Computed values

compound  symmetry  functional  volume [Å³/atom]
hexagonal CaBi  P6₃/mmc  PBEsol  33.7